Calculated properties

niobium trialuminide [I4/mmm] (D022 structure, in biaxial tension in (100), equal strains in the plane, free along its normal) was studied in r2SCAN meta-GGA, where its length of the most stretched Nb–Al bond at 0% biaxial strain equals 2.875 Å, its length of the most stretched Nb–Al bond at 0.8% biaxial strain equals 2.899 Å, its length of the most stretched Nb–Al bond at 2% biaxial strain equals 2.935 Å, its length of the most stretched Nb–Al bond at 4% biaxial strain equals 2.999 Å, its length of the most stretched Nb–Al bond at 6% biaxial strain equals 3.065 Å and its length of the most stretched Nb–Al bond at 8% biaxial strain equals 3.135 Å.
Within r²SCAN+rVV10, the reaction O-H* + O-SiH2(NEt2)* → (O)2SiH2* + HNEt2 (later ligand exchange; following O-H* + SiH2(NEt2)2 → O-SiH2(NEt2)* + HNEt2; the grafted Si is bonded to one O of the surface) on Si(100)-2×1 saturated with coadsorbed OH and H (one pair per dimer, all OH on one side of the row) (1.18 nm² cell) is found to have a zero-point energy correction to the activation energy of 0.03 eV.
Within DD-PBE0 on HSE06 geometries, a vacancy–beryllium defect pair (V(Ga)–Be(Ga)) in gallium nitride (charge -1, spin 3/2, about C1 symmetry, nucleus: N with 3 Ga at 1.92 to 1.93 Å, 3.62 Å from the atom with the most spin, mean of 2 alike) is found to have a ¹⁴N isotropic hyperfine coupling constant of 10.9 MHz, a ¹⁴N dipolar HFCC A_dip (A∥ = A_iso + 2A_dip) of 12.0 MHz, a ¹⁴N nuclear quadrupole coupling constant of 3.72 MHz and a net spin within the atom's Voronoi cell of 0.783 electrons.
the aqueous cleavage of the Si-Si bond of SiF2-Si on an edge of a ten-atom cage cut from silicon and capped with H, as on a (100) face (a cluster model of silicon) by water (helped by NH3) (3 further explicit waters, etchant at 1 mol/L, associative path) was studied in LC-ωPBE-D3(BJ)/SMD//B3LYP-D4 (remark: this method missed its lab check), where its relative Gibbs energy of the pre-reactive complex (25 °C, separated reactants as zero) equals 31.9 kJ mol⁻¹, its activation free energy from the separated reactants to the first transition state (Si–O bond formation) at 25 °C equals 30.9 kJ mol⁻¹, its Gibbs free energy of the first intermediate (adduct) relative to the separated reactants at 25 °C equals 11.3 kJ mol⁻¹, its Gibbs energy ΔG of transition state 2 (transfer of hydrogen) relative to the infinitely separated reactants at 25 °C equals 12.8 kJ mol⁻¹, its Gibbs energy ΔG of the 2nd intermediate (addition complex) relative to the infinitely separated reactants at 25 °C equals -23.9 kJ mol⁻¹ and its Gibbs energy of the third transition state relative to the separated reactants, Si-Si breaks, 25 °C equals 26.0 kJ mol⁻¹.
Ru [Fm-3m] (under a constant hydrostatic pressure of 8 GPa, in tension along [111], other stresses relaxed, stress and strain counted from the hydrostatic state) was studied in r2SCAN meta-GGA, where its transverse strain ε⊥ orthogonal to [1-10] and the load under an applied tensile strain of 1% equals -0.2 % and its transverse strain ε⊥ orthogonal to [1-10] and the load under an applied tensile strain of 2.5% equals -0.5 %.
ordinary Si–O bond in the vicinity of the interface of amorphous La2O3 on amorphous SiO2 (2.7 Å into the amorphous SiO2 from interface 1, total charge 0, reaction: Si-O + NH3 → Si-NH2 + H-O) was studied in HISS + transition-state theory with a kT/h prefactor (remark: one path at one site in one model; not checked against measurements), where its log₁₀ of the forward reaction rate (s⁻¹) including zero-point energy at 125 °C equals -20.6, its log₁₀ of the forward reaction rate (s⁻¹) including zero-point energy at 400 °C equals -6.7, its decadic logarithm of the ZPVE-corrected rate constant of the reverse reaction in s⁻¹ at 125 °C equals -22.2 and its decadic logarithm of the ZPVE-corrected rate constant of the reverse reaction in s⁻¹ at 400 °C equals -7.6.
Within rev-vdW-DF2, an ordered monolayer of the sulfonic acid C10H5F17O3S (R-SO3H → RSO3* + H*, R = 1H,1H,2H,2H-perfluorodecyl, H* on a surface anion) on clean (10-10) facet of AlN (2.16 molecules per nm², 1 per cell) is found to have a gauche defect count of the molecular tails of 1 per cell, a number of adsorbate–surface bonds averaged over the molecules of 2 per molecule and an avg. bond length, adsorbate O to substrate Al of 1.88 Å.
The band of the bend of OH bonded to Si (mixed with the Si-O stretch of OH bonded to Si; motion of the slab's own bonds; 4 modes per cell) at the reacting site before the step O-H* + RuCpEt(CO)2 → O-Ru(C5H5)(CO)2* + C2H6 on hydroxylated α-cristobalite SiO2(101) (single silanols, 4.9 OH/nm²) (1.6 nm² cell) was studied in r²SCAN+rVV10 (remark: not checked against measurements), where its out-of-plane IR intensity per cell equals 6.4 km/mol.
Within r²SCAN molecular dynamics, the recoil ejection of HfCl2 from the surface of amorphous HfO2 with 6.7 OH per nm², then modified (OH replaced by Cl: 3.3 per nm²) (kick along the outward normal to the group HfCl2 as a whole with ligands that it shared with its neighbours, which has 5 Hf-O and 2 Cl-Hf bonds to the surface and whose Hf lies 3.39 Å below the highest atom, 1.19 nm² cell at 0 K, one trajectory after a recoil of 19.18 eV, the departing fragment being the kicked atoms with any ligands that hung on them, less any that have broken away) (remark: may be off, as the trajectory didn't conserve energy well; a learned potential made the glass) is found to have a vertical rise of the escaping fragment at 142.3 fs of 3.50 Å, a vertical rise of the escaping fragment at 184.3 fs of 4.01 Å, a vertical rise of the escaping fragment at 246.81 fs of 4.51 Å, a vertical rise of the escaping fragment at 370.31 fs of 5.00 Å and a vertical rise of the escaping fragment at 503.22 fs of 5.50 Å.
Within rev-vdW-DF2//r²SCAN+rVV10, the reaction Ga* + 3 Hdmae(g) → Ga vacancy holding 3 H + Ga(dmae)3(g) (dmae = 2-dimethylaminoethoxide) at a top Ga atom (originally bonded to 3 O) on clean (010) facet of β-Ga2O3 (1.37 nm² cell) (remark: r2SCAN+rVV10 missed its lab check on which materials etch; the surface is metastable, as it has a lower form) is found to have a net reaction energy per atom removed of -3.23 eV.
Within harmonic transition-state theory on rev-vdW-DF2, the reaction Rh(EtCp)(cod)* + O* → Rh(cyclo[C(CHCH3)CHCHCHCH])(cod)* + OH* on Rh(111) (cod: 1,5-cyclooctadiene) (remark: this method missed its lab check on barriers; an adsorbate's ring lies on the surface, and has nearly left its metal; the barrier may be too low, as DFT didn't follow the whole path) is found to have a log10 of the site-normalized backward rate constant in s⁻¹ at unit coverages, 300 °C of -8.1.
O(i) migration in molybdenum mononitride [Pnma] (at rest O takes a site of N and pushes that atom out, in the fastest direction, along [010]) was studied in r²SCAN+rVV10 + harmonic transition-state theory on rescaled r²SCAN geometries and vibrations (remark: not checked against measurements; the lowest interstitial has a host atom off its site, which may take a high barrier to reach; in the undisturbed crystal it would dissolve less, bind to vacancies much more strongly and perhaps move faster; the small cell strains the saddle, raising its energy; one saddle of the network is mostly a move of host atoms, with an assumed prefactor; one hop wasn't confirmed by a DFT saddle, so a barrier may be higher; a lower path may have been missed; most of the impurity would be trapped at vacancies, so a measured diffusivity would be lower; reaching this path from the most stable site may cost more), where its log10 of the diffusion coefficient in m²/s at 100 °C equals -42.7, its log10 of the diffusion coefficient in m²/s at 400 °C equals -26.9, its log10 of the diffusion coefficient in m²/s at 800 °C equals -19.5, its effective activation energy of diffusivity, −kB d(ln D)/d(1/T), at 400 °C equals 2.64 eV and its log10 of the diffusion pre-exponential factor D0 (m²/s) at 400 °C equals -7.1.
a monolayer of NbOI2-type NbOClBr (Cl and Br on alternate bridges, with the metals paired across Cl) (relaxed from a polar start) was studied in r2SCAN meta-GGA (remark: not checked against measurements), where its vacuum-aligned VBM (upper-side vacuum) equals -6.211 eV and its E_CBM w.r.t. the vacuum above the top surface equals -5.091 eV.
Within r2SCAN meta-GGA, an O atom (bonded to 3 In and 1 Zn; 2.67 Å from the defect) at interstitial H (charge -1; as H on metal; nearest metals In at 1.8 Å, Zn at 2.2 Å, Zn at 2.5 Å, In at 2.7 Å and In at 3.0 Å) in amorphous In-Zn oxide (In:Zn = 2:1) (remark: not checked against measurements; a learned potential made the glass; usually not the lowest form at this charge; includes a lasting rearrangement of the glass; without the cell's charged background, about 0.2 eV higher per unit of positive charge; with the core hole its sign may differ) is found to have an initial-state O 1s core-level binding energy shift relative to the O average in the defect-free film of 0.05 eV and an initial-state ΔBE(O 1s) vs. the same atom without the defect of -0.06 eV.
An O atom (bonded to 1 In and 3 Zn; 3.62 Å from the defect) at an O vacancy holding one H (charge -1; as H on metal; the missing O was bonded to 2 In and 2 Zn; nearest metals In at 1.9 Å, Zn at 2.1 Å, Zn at 2.1 Å, In at 2.2 Å and Zn at 3.5 Å) in amorphous In-Zn-O with In:Zn = 1:2 was studied in LAK on r²SCAN geometries (remark: such values missed their lab check; a learned potential made the glass; it may ionize in a larger cell; metals trap two of the electrons, and in HSE06 such forms are almost never as stable as charge +1), where its C_Q(¹⁷O) equals 2.44 MHz.
Within DD-r²SCAN, a silicon–nitrogen defect pair (Si(Zr)–N(O)) in monoclinic zirconia (in its lowest form at each charge) (remark: not checked against measurements) is found to have a V_rel (q = -1, EF = VBM) of 5.8 Å³, a relaxation volume ΔV_rel of the -1 charge state, Fermi energy at the conduction band edge of 5.5 Å³, a dΔE_f/dε for (001) in-plane biaxial strain (positive in tension), q = -1, εF = 0 at the VBM of 94 meV/% and a strain derivative of the defect formation energy under uniaxial tension along [100], charge state -1, Fermi level at the VBM of -42 meV/%.